Q: What does mBEEF give for a Ga-for-B substitution in Sc₂Ni₆B (Fm3̄m) (substitution level 1/4) (remark: doubtful: the average over energy may be far from the value at the Fermi level itself, and can even change the other way)?
A: The electronic density of states near the Fermi level (within about 0.4 eV) is 0.485 states/eV per atom.

Q: What does r2SCAN meta-GGA give for a neutral Zn-on-Mg antisite (site 2 of 2) in Mg2Cd2Zn3O7 (R3m) (42-atom cell)?
A: The average nearest-neighbor outward relaxation at the defect site is 0.009 angstrom and the maximum host-atom displacement is 0.015 angstrom.

Q: What does GGA-PBEsol give for a neutral N vacancy defect (site 2 of 6) in HfZrTi₄N₆ (P3m1) (simulation box of 48 atoms)?
A: The electronic density of states near the Fermi level (within about 0.4 eV) is 0.395 states/eV per atom.

Q: What does HSE06 hybrid DFT give for BaCuPS₄(100) surface (I4̄) (6.8 Å thick layer)?
A: The computed energy band gap is 3.61 eV.

Q: What does EV93 give for a Sn-for-Sb substitution (site 6 of 8) in In₂Ga₃Al₃Sb₈ (P1) (substitution level 1/16)?
A: The computed largest Eg near the Fermi energy is 0.231 eV and the computed highest occupied to lowest unoccupied eigenvalue gap is 0.000 eV.

Task: estimate the r2SCAN meta-GGA result for Zr₂SbP(112̄0) surface (P6₃/mmc) (3.8 Å thick layer).
Answer: computed energy band gap 0.00 eV

Q: What does r2SCAN+rVV10 give for Co2Ni3 (R-3m)?
A: The electronic density of states near the Fermi level (within about 0.2 eV) is 0.977 states/eV per atom, the spin polarisation near the Fermi level is -71.98 % and the maximum spin magnetic moment on a single atom is 1.944 μ_B.

Task: estimate the HSE06 hybrid DFT result for a Sc-for-Zr substitution in K₂Li₂ZrTe₄ (C222) (substitution level 1/4).
Answer: computed largest Eg near the Fermi energy 2.023 eV and maximum spin magnetic moment on a single atom 0.161 μ_B